First-principles data

* Cs3AgTe in P4/nmm: r²SCAN magnetic moment 0.00 μB/atom
* Zn2CrS4 in Cm: r²SCAN+rVV10 cell volume per atom 18.7 Å3/atom
* Bi3SbTe6 in P21/m: r²SCAN+rVV10 cell volume per atom 34.7 Å3/atom
* NiSn2O5 in P21/c: r²SCAN+U+rVV10 magnetic moment 0.00 μB/atom